{"compound": "Ta3VPt4", "space_group": "Fmm2", "method": "DFT-PBEsol", "density of states within about 0.4 eV of the Fermi level [states/eV per atom]": 0.762, "spin polarisation near the Fermi level [%]": -7.62, "largest spin moment on one atom [μB]": 0.701, "energy of mixing from VPt and TaPt in the Pmma structure [meV/atom]": 3.528}
{"compound": "Au6CuAgSn6", "space_group": "R3", "method": "HSEsol", "density of states within about 0.4 eV of the Fermi level [states/eV per atom]": 0.288, "energy of mixing from Au3AgSn3 and Au3CuSn3 in the R-3 structure [meV/atom]": 0.800}